Simulation summary

PBE+D3(BJ) run on AuAgO8Cl2 [R3m], on the lattice of AuAgO8Br2 finished: m_e* = 0.51 mₑ
PBE run on InN2Sc [R-3m, #166] finished: ΔH_f = -0.8 eV/atom